orthorhombic Cd$_2$F$_6$Hg in Immm was studied in r2SCAN+rVV10, where its energy separation between the highest and second-highest valence bands at the VBM k-point equals 0.18 eV, its minimum interband spacing to the next-higher band over near-edge electron states equals 4.13 eV and its minimum splitting between the top two valence bands near the VBM equals 0.07 eV.